{"formula": "PtNi₅", "sg": "P-6m2", "xc": "PBEsol", "formation enthalpy [eV/atom]": 0.08}